LDA predicts that Ge3Te4 (R-3m) (remark: doubtful: it includes the strain energy of another functional's geometry) has a formation energy of -0.1 eV per atom.